Computed values

| Formula | Space group | System | Theory | Remark | Result |
|---|---|---|---|---|---|
| Sr15SiO16 | R3m | - | DFT-r2SCAN | - | volumetric mass density 4.84 g/cm^3; energy relative to competing phases 107 meV per atom; E_coh per atom 5.27 eV/atom |
| Ge₃Ta₄O₁₆ | I-43m | - | DFT-HSE06 | - | E_f -2.41 eV/atom |
| Ta₃Ge | P4/nmm | - | DFT-r2SCAN | - | E_f -0.10 eV/atom |
| Pd4InAl | Pmn21 | (010) surface | r²SCAN+rVV10 | - | work function φ 4.38 eV |
| NbSn₂₂GdO₄₈ | Cmm2 | - | DFT-r2SCAN | the magnetic order is undecided | net magnetic moment μ 0.10 μB/atom |
| Pd₄Na | I4/m | (110) surface | DFT-r2SCAN | - | work function φ 2.94 eV |
| cupric chloride | Cmc2₁ | (010) surface | HSE06, as a correction to r²SCAN+rVV10 | - | ionization energy (HSE06) 8.30 eV; electron affinity χ of the lowest-energy surface calculated with HSE06 5.74 eV |
| CuTbBaTeS₂ | Pnma | - | DFT-r2SCAN | - | E_f -1.80 eV/atom |
| K3Na3Ge4O | P63mc | (10-11) surface | DFT-r2SCAN | - | surface energy γ 0.28 J/m² |
| Bi₄B₆O₁₅ | C2/c | - | DFT-r2SCAN | - | atomic volume 10.3 Å^3/atom |
| Pt4Si | Cmmm | - | DFT-r2SCAN | - | volumetric mass density 17.39 g/cm^3; energy relative to competing phases 13 meV per atom; E_coh per atom 5.93 eV/atom; total density of states (TDOS) at E_F 0.45 per eV per atom |
| Li3Cu(SO4)2·2H2O | P1 | - | an optimally tuned hybrid (PBE-based) | - | tuned percentage of short-range HF exchange 37.7 %; mean-square spread of the Wannier orbital chosen for optimal tuning 1.59 Å² |
| TlGa₉O₁₀H₁₀F₂₀ | P-1 | (-211) surface | DFT-r2SCAN | may be polar | surface energy γ 1.22 J/m² |
| MgCdTe2 | R3m | - | HSE06+D3 | - | theoretical band gap 2.34 eV |
| AlZn₃NaS₅ | P2₁2₁2₁ | - | DFT-HSE06 | - | theoretical minimum direct energy gap 3.84 eV |
| Cu3Mg2SbO6 | C2/m | - | DFT-HSE06 | - | theoretical band gap 2.50 eV |